{"compound": "isolated Pd atom on a suspended pristine 1T-PtSe₂ monolayer", "method": "r²SCAN+rVV10", "remark": "this method missed its lab check", "E_ads at the most favorable site, referenced to the isolated atom, positive for binding [eV]": 2.71, "energy change on moving one Pd atom from the bulk to its most stable site [eV]": 1.73}
{"compound": "gaseous FeCl2(CO)2⁻", "system": "quartet, anion of: dicarbonyldichloroiron", "method": "PBE0-D3(BJ)//ωB97X-D3(BJ)", "ΔE_elec (doublet − quartet) [eV]": 0.44}